Computed values

Crystal	Symmetry	Method	Remark	Excess enthalpy over a mechanical mixture of Pc HfZrO$_4$ and Pc TiZrO$_4$ [meV per atom]
Zr$_2$TiHfO$_8$	P1	DFT (LDA)	doubtful: it includes the strain energy of another functional's geometry	17.22